DFT results

| Crystal | Space group | System | Theory | Remark | Result |
|---|---|---|---|---|---|
| FeHZr | Pmma | - | PBEsol+SOC | - | mean density of states in a window of roughly ±0.2 eV centred on EF 0.466 states/eV per atom; largest atomic spin magnetic moment 1.177 μ_B; largest orbital moment magnitude on any atom 0.033 μ_B |
| Fe3SnGe | R-3m | spins parallel | HSE06 | - | mean density of states in a window of roughly ±0.2 eV centred on EF 0.255 states/eV per atom; spin polarization near the Fermi level 3.18 %; largest atomic spin magnetic moment 2.845 μ_B |
| B3Ga2NSb4 | R3m | - | r2SCAN | - | mean density of states in a window of roughly ±0.2 eV centred on EF 0.263 states/eV per atom |
| Co4Nb5W | P4/mmm | +1.5% uniaxial strain along [001], other dimensions held | SOGGA | - | mean density of states in a window of roughly ±0.2 eV centred on EF 1.171 states/eV per atom; strain energy per atom 3.202 meV per atom; longitudinal stress in uniaxial tension (+) or compression (−) 5.139 GPa |
| β-CoGa | - | - | r2SCAN | doubtful: the average over energy may be far from the value at the Fermi level itself, and can even change the other way | mean density of states in a window of roughly ±0.2 eV centred on EF 0.621 states/eV per atom |
| Nb3W3Zr2 | Immm | - | r2SCAN | - | mean density of states in a window of roughly ±0.2 eV centred on EF 1.001 states/eV per atom; Hill shear modulus 43.25 GPa; E_Hill 119.7 GPa; polycrystalline Poisson's ratio ν (Hill average) 0.384; longitudinal acoustic velocity (polycrystalline average) 4.442 km/s; polycrystalline transverse sound velocity 1.931 km/s |
| CuNi3Sn3 | Cm | - | PBEsol | - | mean density of states in a window of roughly ±0.2 eV centred on EF 0.527 states/eV per atom |
| ScZrFeGe2 | C2/m | - | GAM | - | mean density of states in a window of roughly ±0.2 eV centred on EF 0.775 states/eV per atom |